Calculated properties

Compound	Space group	System	Functional	WF [eV]
La-Ni-In compound La2Ni2In	Pbam	(110) surface plane, ISPIN = 1	r2SCAN	3.31
Li3GaBi2	Ibam	(010) surface	r2SCAN+rVV10	3.99
Mg2CoRh5B2	P4/mbm	(311) surface	r2SCAN	4.41
iron palladium boride Fe2Pd6B	Fm-3m	(311) surface plane	r2SCAN	4.61
yttrium iron carbide YFeC	P42/mmc	(100) surface plane	r2SCAN	2.88
PdGeO4	Cmmm	(100) surface plane	r2SCAN	7.01
Ni-Pd compound Ni4Pd	I4/mmm	(107) surface plane	r2SCAN+rVV10	4.79
LaFeGeSi	Cmcm	(061) surface plane	r2SCAN	3.67
tantalum cobalt boride Ta2CoB2	P4/mbm	(210) surface plane	PBEsol	4.76
Li-Mn-Zn compound LiMn2Zn	F-43m	(110) surface plane	r2SCAN	4.03
titanium tungsten carbide Ti2W2C3	R-3m	(01-18) surface plane	r2SCAN	4.20
AuAs2P	I-42d	(102) surface plane	r2SCAN+rVV10	5.10